Calculated properties

Re<sub>4</sub>Al<sub>11</sub> [P-1, no. 2] / DFT (r2SCAN) / lattice parameter a 5.130 Å / lattice parameter b 5.168 Å / c lattice constant 8.941 Å